atomic H adsorbed on Al/Rh-terminated RhAl(110) precovered with 7.9 P per nm², 1.01 nm² cell; rev-vdW-DF2 (remark: this method missed its lab check on clean surfaces; the surface itself rearranges; the layer rearranges into a lower form than its reference; the search may have missed a lower arrangement of the layer); formation energy referenced to gas-phase H2: 0.02 eV; change in E_ads with respect to the pristine surface (positive = less strongly bound): 0.51 eV
CH2 adsorbed on the Ir(111) surface precovered with 2.9 × 10^14 PF3/cm², 1.03 nm² of surface per periodic cell; RPBE//rev-vdW-DF2 (remark: the same calculation in rev-vdW-DF2 missed its lab check on clean surfaces; an adsorbed state may be short-lived); E_f (vs. CH4(g), H2(g)): 1.12 eV; change in E_ads with respect to the pristine surface (positive = less strongly bound): 0.00 eV
F on O's site in amorphous InGaZnO4 of low density (4.75 g/cm³), mean over sites, Fermi level at the conduction band minimum, against ½F2 and ½O2; r²SCAN (remark: a learned potential made the glass; not checked against measurements; some of its traps are shallow in r2SCAN, and may ionise in a larger cell); E_f (q = -1): 0.15 eV
atomic N adsorbed on Rh(111) precovered with 3.0 CH2CHCH2 per nm², 1.01 nm² cell; optB88-vdW//rev-vdW-DF2 (remark: the same calculation in rev-vdW-DF2 missed its lab check on clean surfaces); E_f (vs. NH3(g), H2(g)): 0.40 eV; change in E_ads with respect to the pristine surface (positive = less strongly bound): 0.04 eV
N-on-O substitutional defect near the amorphous Al2O3/amorphous In3GaZn2O8 heterointerface, 0.2 Å into the amorphous Al2O3 from interface 1, at a site bonded to 3 Al, Fermi level at the VBM of amorphous In3GaZn2O8, against N2 molecules and O2 molecules; HSE (remark: one site in one model; not converged with the cell's size; not checked against measurements); E_f (q = +2): 2.27 eV
interstitial O2 in an amorphous In–Ga–Zn oxide with atomic ratio In:Ga:Zn = 2:1:2, avg. of sites next to voids, E_C − E_F = 0, ref. O2(g); HSE (remark: a learned potential made the glass; not checked against measurements, and a related check on crystals missed; without dispersion); E_f (q = -2): 0.24 eV
interstitial O2 molecule in a-GaZnO with Ga:Zn = 5:1, void-adjacent site where it sits as triplet O2 in charge state 0, neither O bonded to a metal, E_F at the CBM, relative to O2 gas; HISS (remark: a learned potential made the glass; not checked against measurements, and a related check on crystals missed; without dispersion; one site in one model); E_f (q = 0): 1.14 eV; E_f (q = -1): -0.54 eV; E_f (q = -2): -1.83 eV
interstitial O near the orthorhombic Hf0.5Zr0.5O2(100)/amorphous Al2O3 interface, 4.1 Å into the amorphous Al2O3 from interface 1, bonded to 3 Al at charge 0, bonded to 3 Al at charge -2, Fermi level at the VBM of orthorhombic Hf0.5Zr0.5O2, against O2 molecules; HSE (remark: one site in one model; not checked against measurements); E_f (q = -2): 5.42 eV
CH3CH(CH3)NCCH3 adsorbed on Al/Cu-terminated θ-CuAl2(101); optB88-vdW//rev-vdW-DF2 (remark: the same calculation in rev-vdW-DF2 missed its lab check); E_f [CH4(g)/NH3(g)/H2(g) reference]: 3.40 eV
C2H5* on F-precovered Mo(110), 10.7 F nm⁻², 1.12 nm² of surface per periodic cell; RPBE//rev-vdW-DF2 (remark: the same calculation in rev-vdW-DF2 missed its lab check on clean surfaces; the layer rearranges into a higher form than its reference, and a lower one may exist; the layer has a lower arrangement that the search missed); E_f (vs. CH4(g), H2(g)): 1.77 eV; change in E_ads with respect to the pristine surface (positive = less strongly bound): 0.45 eV
interstitial H near the interface of nitrided SiO2 on Si0.75Ge0.25(110) strained to Si, 0.5 Å into the amorphous SiO2 from interface 1, bonded to 1 N at charge +1, bonded to 1 Si at charge -1, Fermi level at the VBM of Si0.75Ge0.25, against H2 molecules; HISS (remark: one site in one model; not checked against measurements); E_f (q = +1): -0.32 eV; E_f (q = -1): 2.19 eV
SiF adsorbed on the silicon-terminated (112) face of tetragonal WSi2 already carrying 16.9 silicon adatoms per square nanometer, 1.24 nm² of surface per periodic cell; r²SCAN+rVV10//rev-vdW-DF2 (remark: the same calculation in rev-vdW-DF2 missed its lab check on clean surfaces; the surface itself rearranges; the layer rearranges into a lower form than its reference); E_f [HF(g)/SiH4(g)/H2(g) reference]: -2.10 eV; change in E_ads with respect to the pristine surface (positive = less strongly bound): -0.71 eV
N(CH3)2/Al-terminated Al3Ta(110) with an O precoverage of 8.6 nm⁻², 1.4 nm² of surface per periodic cell; RPBE//rev-vdW-DF2 (remark: the same calculation in rev-vdW-DF2 missed its lab check on clean surfaces; the surface itself rearranges; the layer rearranges into a lower form than its reference; the search may have missed a lower arrangement of the layer); E_f [CH4(g)/NH3(g)/H2(g) reference]: 1.08 eV; change in E_ads with respect to the pristine surface (positive = less strongly bound): -0.54 eV
interstitial H near the interface of SiO2 on the polar faces of Al0.25Ga0.75N, 2.6 Å into the Al0.25Ga0.75N from interface 2, the N face, (000-1), of Al0.25Ga0.75N against SiO2, bonded to 1 N at charge +1, bonded to 3 Al at charge -1, Fermi level at the VBM of Al0.25Ga0.75N, against H2 molecules; r²SCAN (remark: one site in one model; its depth differs with its charge; not checked against measurements); E_f (q = -1): 4.00 eV
SiH3SiH2SiH2 on Si-terminated C54 TiSi2(111) with 5.9 preadsorbed I atoms per nm², 1.36 nm² of surface per periodic cell; rev-vdW-DF2 (remark: this method missed its lab check on clean surfaces; the surface itself rearranges; an adsorbed state may be short-lived; the layer has a lower arrangement that the search missed); E_f (vs. SiH4(g), H2(g)): -0.57 eV; change in E_ads with respect to the pristine surface (positive = less strongly bound): 0.23 eV
interstitial O in amorphous Ga-Zn oxide (Ga:Zn = 1:1), at a site where it rests at charge 0 as a peroxide ion, with O bonded to Ga at 1.93 Å, Zn at 2.02 Å, and O bonded to Zn at 1.96 Å, Zn at 1.96 Å, Fermi level at the conduction band minimum, against ½O2; r²SCAN (remark: a learned potential made the glass; not checked against measurements, and a related check on crystals missed; one site in one model; may include the glass's own relaxation); E_f (q = 0): 1.21 eV; E_f (q = -2): -1.19 eV
Ge on Si's site near the interface of pseudomorphic Si0.75Ge0.25 on Si(001), 7.5 Å into the Si from interface 1, at a site bonded to 4 Si, Fermi level at the VBM of Si0.75Ge0.25, against Ge and Si; HSE (remark: one site in one model; not checked against measurements); E_f (q = 0): 0.04 eV
SiH2Cl on the Ni-terminated (100) surface of δ-Ni2Si (axes b < a < c) bearing 2.9 PF3 species per nm², 1.05 nm² of surface per periodic cell; RPBE//rev-vdW-DF2 (remark: the same calculation in rev-vdW-DF2 missed its lab check on clean surfaces; the layer rearranges into a higher form than its reference, and a lower one may exist); E_f [SiH4(g)/HCl(g)/H2(g) reference]: -1.47 eV; change in E_ads with respect to the pristine surface (positive = less strongly bound): 0.47 eV
CH3CHC adsorbed on Al-terminated D023-ZrAl3(110); r²SCAN+rVV10//rev-vdW-DF2 (remark: the same calculation in rev-vdW-DF2 missed its lab check); E_f (vs. CH4(g), H2(g)): 3.20 eV